DFT results

DFT-r2SCAN run on trigonal Ga2Co3Zr (No. 164) finished: avg. Bader vol. (Zr) = 12.5 Å^3, avg. Bader vol. (Co) = 13.5 Å^3, avg. Bader vol. (Ga) = 13.2 Å^3
DFT-r2SCAN run on monoclinic SnMgGe2O6 (No. 15) finished: avg. Bader vol. (Mg) = 5.2 Å^3, avg. Bader vol. (Sn) = 22.2 Å^3, avg. Bader vol. (Ge) = 8.1 Å^3, avg. Bader vol. (O) = 16.5 Å^3
DFT-r2SCAN run on rhombohedral Zn2Au2Mg2Ca (No. 166) finished: avg. Bader vol. (Ca) = 14.7 Å^3, avg. Bader vol. (Mg) = 6.9 Å^3, avg. Bader vol. (Au) = 36.4 Å^3, avg. Bader vol. (Zn) = 20.5 Å^3
DFT-r2SCAN run on BaMgAu4Sn2 (R-3m) finished: avg. Bader vol. (Ba) = 27.4 Å^3, avg. Bader vol. (Mg) = 5.7 Å^3, avg. Bader vol. (Au) = 27.3 Å^3, avg. Bader vol. (Sn) = 23.1 Å^3